a thermal average over PBEsol's bands (fitted to HSE06's, with spin-orbit coupling) predicts that Al3AgAs2Se2 (space group P-4m2, tetragonal) has a hole transport effective mass m*_σ from HSE06 bands of 1.047 m0.

a thermal average over PBEsol's bands (fitted to HSE06's, with spin-orbit coupling) gives ordered Cd0.25Zn0.75S (space group P-43m, cubic) a hole transport effective mass m*_σ from HSE06 bands of 1.012 m0.

a thermal average over PBEsol's bands (fitted to HSE06's) predicts that CsErS2 (space group R-3m) has a hole transport effective mass m*_σ from HSE06 bands of 0.900 m0.

a thermal average over PBEsol's bands (fitted to HSE06's) predicts that 2H-tin(IV) sulfide (space group P-3m1, trigonal) has a hole transport effective mass m*_σ from HSE06 bands of 0.873 m0.

a thermal average over PBEsol's bands (fitted to HSE06's, with spin-orbit coupling) predicts that Cd2SiS4 (space group I-4) (carriers: both) has a hole transport effective mass m*_σ from HSE06 bands of 1.098 m0.

a thermal average over PBEsol's bands (fitted to HSE06's, with spin-orbit coupling) predicts that chalcopyrite BeGeAs2 has a hole transport effective mass m*_σ from HSE06 bands of 0.359 m0.

a thermal average over PBEsol's bands (fitted to HSE06's, with spin-orbit coupling) gives GaZn2AgSe4 (space group I-42m, tetragonal) a hole transport effective mass m*_σ from HSE06 bands of 0.799 m0.

a thermal average over PBEsol's bands (fitted to HSE06's) predicts that In3AlO6 (space group R-3) has a hole transport effective mass m*_σ from HSE06 bands of 3.905 m0.

a thermal average over PBEsol's bands (fitted to HSE06's, with spin-orbit coupling) gives ordered BeTe0.5S0.5 (space group I-42d, tetragonal) a hole transport effective mass m*_σ from HSE06 bands of 0.767 m0.

a thermal average over PBEsol's bands (fitted to HSE06's, with spin-orbit coupling) gives chalcopyrite SnBeAs2 (space group I-42d, tetragonal) a hole transport effective mass m*_σ from HSE06 bands of 0.353 m0.

a thermal average over PBEsol's bands (fitted to HSE06's, with spin-orbit coupling) gives ScNaTe2 (space group R-3m, rhombohedral) a hole transport effective mass m*_σ from HSE06 bands of 0.301 m0.

a thermal average over PBEsol's bands (fitted to HSE06's, with spin-orbit coupling) gives Ag2SiTe2Se (space group Cmc2_1, orthorhombic) a hole transport effective mass m*_σ from HSE06 bands of 0.806 m0.

a thermal average over PBEsol's bands (fitted to HSE06's, with spin-orbit coupling) predicts that chalcopyrite CuAlS2 (space group I-42d) has a hole transport effective mass m*_σ from HSE06 bands of 1.289 m0.

a thermal average over PBEsol's bands (fitted to HSE06's, with spin-orbit coupling) gives BeSnP2 (space group I-42d) a hole transport effective mass m*_σ from HSE06 bands of 0.412 m0.

a thermal average over PBEsol's bands (fitted to HSE06's, with spin-orbit coupling) predicts that ordered Mg0.25Cd0.75S (space group P-43m, cubic) has a hole transport effective mass m*_σ from HSE06 bands of 1.192 m0.

a thermal average over PBEsol's bands (fitted to HSE06's, with spin-orbit coupling) predicts that AlYCO (space group P6_3mc, hexagonal) has a hole transport effective mass m*_σ from HSE06 bands of 0.966 m0.

a thermal average over PBEsol's bands (fitted to HSE06's, with spin-orbit coupling) gives CdLaAsO (space group P4/nmm, tetragonal) (carriers: holes) a hole transport effective mass m*_σ from HSE06 bands of 0.483 m0.

a thermal average over PBEsol's bands (fitted to HSE06's, with spin-orbit coupling) predicts that chalcopyrite magnesium germanium phosphide has a hole transport effective mass m*_σ from HSE06 bands of 0.478 m0.

a thermal average over PBEsol's bands (fitted to HSE06's) predicts that WS2 (space group R3m) has a hole transport effective mass m*_σ from HSE06 bands of 0.542 m0.

a thermal average over PBEsol's bands (fitted to HSE06's, with spin-orbit coupling) predicts that SnZn2S4 (space group I-42m, tetragonal) has a hole transport effective mass m*_σ from HSE06 bands of 1.115 m0.

a thermal average over PBEsol's bands (fitted to HSE06's, with spin-orbit coupling) gives TiRb2TeO6 (space group R3, rhombohedral) a hole transport effective mass m*_σ from HSE06 bands of 13.82 m0.

a thermal average over PBEsol's bands (fitted to HSE06's, with spin-orbit coupling) gives CdAsP (space group I212121) a hole transport effective mass m*_σ from HSE06 bands of 0.584 m0.

a thermal average over PBEsol's bands (fitted to HSE06's, with spin-orbit coupling) gives rock-salt barium monoxide a hole transport effective mass m*_σ from HSE06 bands of 1.036 m0.

a thermal average over PBEsol's bands (fitted to HSE06's, with spin-orbit coupling) gives AlCd2AgSe4 (space group I-42m, tetragonal) a hole transport effective mass m*_σ from HSE06 bands of 0.937 m0.

a thermal average over PBEsol's bands (fitted to HSE06's, with spin-orbit coupling) predicts that BeZnO2 (space group I-42d, tetragonal) has a hole transport effective mass m*_σ from HSE06 bands of 1.836 m0.

a thermal average over PBEsol's bands (fitted to HSE06's) predicts that 2H-molybdenum disulphide (space group P6_3/mmc, hexagonal) has a hole transport effective mass m*_σ from HSE06 bands of 0.723 m0.